Computed values

| Crystal | System | Theory | Remark | Result |
|---|---|---|---|---|
| amorphous InGaZnO4 | Zn atom (bonded to 5 O; to 4 O without the defect; 3.74 Å from the defect) at an O vacancy (charge +2; the missing O was bonded to 3 In and 1 Zn; nearest metals In at 2.2 Å, In at 2.4 Å, Zn at 2.5 Å, In at 2.5 Å and Zn at 3.1 Å) | HSE06 on r2SCAN geometries | such values missed their lab check; a learned potential made the glass | ⁶⁷Zn quadrupolar coupling constant C_Q 15.2 MHz |
| a-In-Zn-O (cation ratio In:Zn = 1:3) | Zn atom (bonded to 4 O; to 5 O without the defect; 2.49 Å from the defect) at an O vacancy (charge +2; the missing O was bonded to 2 In and 2 Zn; nearest metals In at 2.2 Å, Zn at 2.5 Å, Zn at 2.5 Å, In at 2.7 Å and In at 3.2 Å) | r²SCAN | such values missed their lab check; a learned potential made the glass | ⁶⁷Zn quadrupolar coupling constant C_Q 57.1 MHz; quadrupolar asymmetry 0.03 |